Computed values

Crystal & Space group & System & Method & Remark & Result \\
\hline
trirutile-type Bi$_2$MgO$_6$ & - & Bi-site Pb, 6.25% Pb-doped & PBEsol & doubtful: the moment doesn't fit the electron count, so bands are partly filled on this k-mesh & M$_{tot}$ per cell 0.532 μ_B; largest single-site spin moment (m$_{max}$) 0.049 μ_B \\
AsB$_8$N$_3$P$_4$ & Pmm2 & B-site Zn (site 1 of 6), 6.25% Zn-doped & PBEsol & doubtful & M$_{tot}$ per cell 0.319 μ_B; largest single-site spin moment (m$_{max}$) 0.031 μ_B \\
carbon nitride imide (HC$_2$N$_3$) & - & neutral interstitial N, 48-atom supercell & mBEEF & - & M$_{tot}$ per cell 1 μ_B; largest single-site spin moment (m$_{max}$) 0.549 μ_B \\
γ-indium monoselenide & - & Se-site Fe (site 1 of 2), 1/14 substitution & PBEsol+SOC & doubtful: the moment doesn't fit the electron count, so bands are partly filled on this k-mesh & M$_{tot}$ per cell 2.323 μ_B; largest single-site spin moment (m$_{max}$) 2.752 μ_B; max. abs. orbital moment on a single atom 0.857 μ_B \\
NaTl3Br4 & Cmmm & Te substituting for Br (next to 2 Na and 4 Tl), 25% Te & TASK & doubtful & M$_{tot}$ per cell 0.334 μ_B; largest single-site spin moment (m$_{max}$) 0.140 μ_B \\
AlCrGa$_2$O$_6$ & R3 & neutral Ga vacancy (site 1 of 2), 40-atom supercell & PBEsol & - & M$_{tot}$ per cell 9 μ_B; largest single-site spin moment (m$_{max}$) 2.369 μ_B \\
AlGa$_2$In$_3$N$_6$ & P2 & neutral N vacancy (next to 2 Ga and 2 In), 24-atom supercell & optPBE-vdW & doubtful & M$_{tot}$ per cell 0.333 μ_B; largest single-site spin moment (m$_{max}$) 0.030 μ_B \\
MgCdZn6S8 & P-42m & Bi substituting for Zn (site 1 of 3), 1 in 12 & LDA & doubtful & M$_{tot}$ per cell 0.003 μ_B; largest single-site spin moment (m$_{max}$) 0.001 μ_B \\
alpha-quartz germania & P3$_1$21 & Ge-site Ni, 11.1% Ni-doped & PBEsol+U & - & M$_{tot}$ per cell 4 μ_B; largest single-site spin moment (m$_{max}$) 2.123 μ_B \\
GeSi$_5$ & P$\bar{6}$m2 & Si-site Ga (site 2 of 5), 1/40 substitution & WC & doubtful & M$_{tot}$ per cell 0.312 μ_B; largest single-site spin moment (m$_{max}$) 0.021 μ_B \\
BC$_3$K$_2$N$_3$ & Fdd2 & N-site Se (4-fold site), 1/12 substitution & r²SCAN+D4 & - & M$_{tot}$ per cell 1 μ_B; largest single-site spin moment (m$_{max}$) 0.335 μ_B \\
LuLi$_{2}$KSb$_{2}$ & P$\bar{3}$m1, no. 164 & hafnium-for-lutetium substitution, 1 in 4 & optB88-vdW & doubtful: the moment doesn't fit the electron count, so bands are partly filled on this k-mesh & M$_{tot}$ per cell 0.890 μ_B; largest single-site spin moment (m$_{max}$) 0.346 μ_B \\
monoclinic Gd2O3 & C2/m & H substituting for O (site 3 of 5), 1 in 18 & PBEsol & - & M$_{tot}$ per cell 83 μ_B; largest single-site spin moment (m$_{max}$) 6.830 μ_B \\
CaGa$_2$Mg & Fm$\bar{3}$m & Mg-site Mn, 1/8 substitution & LDA & doubtful: the moment doesn't fit the electron count, so bands are partly filled on this k-mesh & M$_{tot}$ per cell 3.662 μ_B; largest single-site spin moment (m$_{max}$) 3.521 μ_B \\
pyrochlore gadolinium stannate & - & Gd-site Sr, 1/8 substitution & r2SCAN & - & M$_{tot}$ per cell 48.01 μ_B; largest single-site spin moment (m$_{max}$) 6.915 μ_B \\
Rb$_4$MoS$_4$ & P$\bar{4}$3m, No. 215 & neutral vacant sulfur site, 36-atom host supercell & PBEsol & - & M$_{tot}$ per cell 8 μ_B; largest single-site spin moment (m$_{max}$) 1.520 μ_B \\